Simulation summary

The (100) surface of Ti8C7N (space group Fm-3m) (slab: large) was studied in RPBE, where its ΔE_H (RPBE) equals -0.25 eV, its ΔE_N (RPBE) equals 0.22 eV and its ΔE_H* − ΔE_N* (RPBE) equals -0.468 eV.
The (111) surface of β1-Ni3Si (slab: large) was studied in RPBE, where its ΔE_H (RPBE) equals -0.80 eV, its OH adsorption energy (RPBE) equals 0.03 eV and its ΔE_H* − ΔE_OH* from RPBE equals -0.83 eV.
Within RPBE, the (001) surface of La2Re2Si2C (space group C2/m) is found to have a ΔE_H (RPBE) of -0.42 eV.
Within RPBE, W3B2 (space group P4/mbm) (remark: −0.83 eV on another face) is found to have a ΔE_H (RPBE) of -0.57 eV.